With r2SCAN+rVV10, we obtain for Nb3VTe8 (niobium vanadium telluride) in P-6m2 a formation enthalpy of -0.51 eV/atom.
Calculations on KTP-type RbSnO(AsO4) with DFT (r2SCAN) yield a crystal density of 4.68 g/cm3, a signed distance to the hull of all other phases (positive above) of -36 meV per atom and a cohesive energy of the solid of 4.41 eV/atom.